Computed values

an MFM capacitor at V = 0 (film: Pca21 ZrO2 (001), both electrodes: Mo (110)) (8 cation monolayers, bcc Mo strained onto the film, atomically abrupt single-domain film, P referred to the centrosymmetric cubic fluorite structure, at the upper interface 1/2 O removed and 1/2 F added per outermost cation, P pointing to the upper interface) was studied in PBEsol with a finer k-mesh on r2SCAN+rVV10 geometries (remark: not checked against measurements; includes any change in the interface's reconstruction), where its energy change from the stoichiometric interface (relative to O2 and F2 at 0 K, uncorrected) equals 0.25 eV per O replaced.